{"compound": "Ni adatom on Si-terminated fluorite NiSi2(311)", "system": "ideal bulk truncation, energetically most favorable termination", "method": "r²SCAN", "remark": "this method missed its lab check on pure metals' adatoms; its lowest form is Ni on Si's site plus Si adatom; which defect holds an off-stoichiometry is unsure; a lower path may exist; a lower form of the defect may exist; this ideal face wouldn't be stable in equilibrium", "activation energy Q for [0-11] diffusion, formation plus migration, at exact stoichiometry and 300 °C [eV]": 1.75, "Q⊥ (E_f + Em) for diffusion perpendicular to [0-11], stoichiometric crystal at 300 °C [eV]": 2.66}
{"compound": "IrSi", "space_group": "Pnma", "system": "interstitial Ir", "method": "GGA-PBEsol", "remark": "the same calculation in r2SCAN missed its lab check on diffusion in compounds; the perfect crystal would probably distort at 0 K; the crystal distorts easily, so it may depend on the cell; may not be converged with the cell's size", "E_f + Em for diffusion along [010], stoichiometric crystal at 300 °C [eV]": 3.63}